DFT results

PBE0-D3(BJ)//ωB97X-D3(BJ) predicts that the gas-phase ion-pair formation e⁻ + Zr(NMe2)(OH) → Zr(OH)⁺ + NMe2⁻ + e⁻ (remark: not checked against measurements; a ground state's spin is unsure) has a 0 K thermochemical threshold energy of 9.40 eV.
CCSD(T)//ωB97X-D3(BJ) predicts that the gas-phase ion-pair formation e⁻ + AlMe(tBu) → AlMe⁺ + tBu⁻ + e⁻ (remark: not checked against measurements) has a 0 K thermochemical threshold energy of 9.19 eV.
B2GP-PLYP-D3(BJ)//ωB97X-D3(BJ) predicts that electron-impact ion-pair formation from gas-phase PtBr3 giving PtBr2⁺ and Br⁻ (remark: not checked against measurements; a ground state's spin is unsure) has a 0 K thermochemical threshold energy of 8.37 eV.
PBE0-D3(BJ)//ωB97X-D3(BJ) predicts that the gas-phase dissociative electron attachment e⁻ + SiHClBr → SiHCl⁻ + Br (remark: not checked against measurements) has a 0 K thermochemical threshold energy of 1.58 eV.
B2GP-PLYP-D3(BJ)//ωB97X-D3(BJ) predicts that C2F5⁺ formation from gas-phase C2F6 (e⁻ + C2F6 → C2F5⁺ + F + 2e⁻) (parent molecule: hexafluoroethane) (remark: this method's mean absolute error is over its lab check's limit) has a 0 K thermochemical threshold energy of 14.52 eV.
r2SCAN-D4//ωB97X-D3(BJ) predicts that the gas-phase dissociative ionization e⁻ + AlH(OH) → AlH + OH⁺ + 2 e⁻ (remark: not checked against measurements) has a 0 K thermochemical threshold energy of 17.25 eV.
CCSD(T)//ωB97X-D3(BJ) predicts that the gas-phase dissociative ionization e⁻ + i-C4H10 → iPr + CH3⁺ + 2 e⁻ (parent molecule: isobutane) has a 0 K thermochemical threshold energy of 13.51 eV.
r2SCAN-D4//ωB97X-D3(BJ) gives the gas-phase dissociative ionization e⁻ + Ta(OEt) → Ta + OEt⁺ (rearranged) + 2 e⁻ (remark: not checked against measurements; includes a large, rough spin-orbit shift; an atom's spin-orbit lowering may be too small) a 0 K thermochemical threshold energy of 10.73 eV.
ωB97M-V//ωB97X-D3(BJ) predicts that the gas-phase dissociative electron attachment e⁻ + 1-C6H12 → CH2CHCH2CH2⁻ + C2H5 (parent molecule: 1-hexene) (remark: not checked against measurements) has a 0 K thermochemical threshold energy of 3.59 eV.
r2SCAN-D4//ωB97X-D3(BJ) predicts that the Cl-loss channel forming PtCl3⁻ in DEA to gaseous PtCl4 (remark: not checked against measurements) has a 0 K thermochemical threshold energy of -1.57 eV.
ωB97M-V//ωB97X-D3(BJ) predicts that the gas-phase dissociative ionization e⁻ + MoO(OMe) → MoO⁺ + OCH3 + 2 e⁻ (remark: not checked against measurements; a ground state's spin is unsure) has a 0 K thermochemical threshold energy of 11.99 eV.
B2GP-PLYP-D3(BJ)//ωB97X-D3(BJ) predicts that the electron-induced loss of a singly charged fluorine cation from gas-phase CoF4 leaving neutral CoF3 and 2 free electrons (remark: not checked against measurements) has a 0 K thermochemical threshold energy of 19.10 eV.
ωB97M-V//ωB97X-D3(BJ) predicts that the gas-phase dissociative electron attachment e⁻ + Si(CH2Ph)(OMe)3 → Si(OMe)3 + CH2Ph⁻ (remark: not checked against measurements) has a 0 K thermochemical threshold energy of 2.87 eV.
B2GP-PLYP-D3(BJ)//ωB97X-D3(BJ) predicts that the gas-phase dissociative ionization e⁻ + TiCl4(NCMe) → TiCl3(NCMe)⁺ + Cl + 2 e⁻ (NCMe: acetonitrile) (remark: not checked against measurements) has a 0 K thermochemical threshold energy of 10.16 eV.
ωB97M-V//ωB97X-D3(BJ) gives the gas-phase dissociative electron attachment e⁻ + SnCl3(OSiMe3) → SnCl3⁻ + OSiMe3 (remark: not checked against measurements) a 0 K thermochemical threshold energy of -0.21 eV.
B2GP-PLYP-D3(BJ)//ωB97X-D3(BJ) gives the electron-induced loss of a singly charged fluorine cation from gas-phase BF2Br leaving neutral BFBr and 2 free electrons (remark: not checked against measurements) a 0 K thermochemical threshold energy of 24.48 eV.
r2SCAN-D4//ωB97X-D3(BJ) predicts that the gas-phase dissociative electron attachment e⁻ + CoCl2(NMe3) → CoCl(NMe3) + Cl⁻ (remark: not checked against measurements) has a 0 K thermochemical threshold energy of 0.21 eV.
B2GP-PLYP-D3(BJ)//ωB97X-D3(BJ) predicts that electron-impact polar dissociation of Mo(PH3) gas to Mo⁻ + PH3⁺ (remark: not checked against measurements; a species has a lower, rearranged form) has a 0 K thermochemical threshold energy of 9.36 eV.
ωB97M-V//ωB97X-D3(BJ) gives the electron-induced loss of a singly charged hydrogen cation from gas-phase SiH2ClBr leaving neutral SiHClBr and 2 free electrons (remark: not checked against measurements) a 0 K thermochemical threshold energy of 17.31 eV.
B2GP-PLYP-D3(BJ)//ωB97X-D3(BJ) gives the gas-phase dissociative ionization e⁻ + Rh(Me-amd)(CO) → Rh(Me-amd)⁺ + CO + 2 e⁻ (Me-amd: N,N'-dimethylacetamidinato) (remark: not checked against measurements) a 0 K thermochemical threshold energy of 8.97 eV.
ωB97M-V//ωB97X-D3(BJ) gives the gas-phase ion-pair formation e⁻ + Ta(NMe2)4 → Ta(NMe2)3⁺ + NMe2⁻ + e⁻ (remark: not checked against measurements) a 0 K thermochemical threshold energy of 8.14 eV.
CCSD(T)//ωB97X-D3(BJ) predicts that the gas-phase dissociative ionization e⁻ + IrMe(CO) → IrMe + CO⁺ + 2 e⁻ (remark: not checked against measurements; includes a large, rough spin-orbit shift) has a 0 K thermochemical threshold energy of 16.23 eV.
B2GP-PLYP-D3(BJ)//ωB97X-D3(BJ) gives the F-loss channel forming TeF5⁻ in DEA to gaseous TeF6 (remark: not checked against measurements) a 0 K thermochemical threshold energy of -1.07 eV.
r2SCAN-D4//ωB97X-D3(BJ) gives the gas-phase dissociative ionization e⁻ + SiMe(NC4H8) → Si(NC4H8) + CH3⁺ + 2 e⁻ (ligand: pyrrolidino) (remark: not checked against measurements) a 0 K thermochemical threshold energy of 12.99 eV.
r2SCAN-D4//ωB97X-D3(BJ) gives CrF2⁺ formation from gas-phase CrOF2 (e⁻ + CrOF2 → CrF2⁺ + O + 2e⁻) (remark: not checked against measurements) a 0 K thermochemical threshold energy of 15.03 eV.
CCSD(T)//ωB97X-D3(BJ) predicts that the gas-phase dissociative ionization e⁻ + PbCl4 → PbCl3 + Cl⁺ + 2 e⁻ (remark: not checked against measurements) has a 0 K thermochemical threshold energy of 15.48 eV.
ωB97M-V//ωB97X-D3(BJ) predicts that the Cl-loss channel forming SiF⁻ in DEA to gaseous SiFCl (remark: not checked against measurements) has a 0 K thermochemical threshold energy of 4.00 eV.
ωB97M-V//ωB97X-D3(BJ) gives the gas-phase dissociative ionization e⁻ + CBr → C⁺ + Br + 2 e⁻ (remark: not checked against measurements) a 0 K thermochemical threshold energy of 14.62 eV.
r2SCAN-D4//ωB97X-D3(BJ) predicts that the gas-phase dissociative electron attachment e⁻ + TiCl3(StBu) → TiCl2(StBu)⁻ + Cl (remark: not checked against measurements) has a 0 K thermochemical threshold energy of 2.75 eV.
CCSD(T)//ωB97X-D3(BJ) predicts that the gas-phase ion-pair formation e⁻ + PCl2(OiPr) → PCl(OiPr)⁺ + Cl⁻ + e⁻ (remark: not checked against measurements) has a 0 K thermochemical threshold energy of 7.22 eV.
PBE0-D3(BJ)//ωB97X-D3(BJ) predicts that the gas-phase dissociative ionization e⁻ + GaBr3(NHMe2) → GaBr3 + HNMe2⁺ + 2 e⁻ (remark: not checked against measurements) has a 0 K thermochemical threshold energy of 9.57 eV.
PBE0-D3(BJ)//ωB97X-D3(BJ) predicts that the gas-phase DEA reaction CaBr2 + e⁻ → CaBr + Br⁻ (remark: not checked against measurements) has a 0 K thermochemical threshold energy of 1.03 eV.